Simulation summary

| Crystal | Space group | Theory | Volume [Å³/atom] |
|---|---|---|---|
| Ca3 Ge1 Si1 Sr1 | P1 | DFT (PBEsol) | 28.2 |